First-principles data

We ran DD-RSH-CAM on a Rb vacancy in Zn2Rb2AsP (P-6m2) and found that its acceptor ionization energy (-/0) is 0.05 eV and its trap depth E_c − E_t (-/0) is 1.37 eV.
When a Sn-on-Sb substitution in BiSbTe3 (R3m) is calculated with r2SCAN+rVV10 with HSE06 band edges, the acceptor ionization energy (-/0) is 0.00 eV and the trap depth E_c − E_t (-/0) is 0.64 eV.